melt-quenched amorphous InGaZnO₄ (quench rate 3 K/ps), O atom (bonded to 3 Ga; 2.21 Å from the defect) at an O vacancy holding one H (charge -1; as H on metal; the missing O was bonded to 1 In, 1 Ga and 2 Zn; nearest metals Ga at 1.2 Å, Ga at 1.7 Å, Ga at 2.8 Å, Zn at 3.0 Å and In at 3.3 Å)
functional: r2SCAN meta-GGA
remark: such values missed their lab check; a learned potential made the glass; it may ionize in a larger cell; metals trap two of the electrons, and in HSE06 such forms are almost never as stable as charge +1
quadrupole coupling C_Q of ¹⁷O: 5.78 MHz
field-gradient asymmetry η: 0.26